DFT results

We ran ωB97M-V/SMD//B3LYP-D4 on the second transition state in the aqueous oxidation of the In-N bond of In(OH)2(H2O)-NH2 (a cluster model of InN) by H2O2 (3 further explicit waters, etchant at 1 mol/L, multistep oxidation; at this point: In-O forms, N-O forms, In-N breaks and O-O breaks) (remark: probably too high, as this functional overestimates saddles with a long O-O bond) and found that its IAO net charge q(In) of the central atom is 1.58 e, its IAO atomic charge on the departing N atom is -0.71 e and its bond order (Wiberg) of the nascent In–O bond is 0.23.